compound, space group, system, functional, remark, highest zone-center phonon frequency [cm⁻¹]
CsPSSe2, Immm, +0.8% uniaxial strain along [100], PET-OMAD-S (machine-learned potential), without LO-TO splitting, 505
triclinic AgMgBO3, "P-1, No. 2", -, DFT-PBEsol, without LO-TO splitting, 1246